## Hf2W2N5(010) slab (#12), 4.3 Å film
PBEsol results
work function: 2.98 eV

## Zr2AlN (P63/mmc), (10-10) surface, 8.4 Å film
PBEsol results
work function: 3.93 eV